spinel MgSc<sub>2</sub>S<sub>4</sub>, starting from the Fd-3m phase / PET-OMat-S (machine-learned potential) / energy relative to the I41/amd phase 0.000 meV atom⁻¹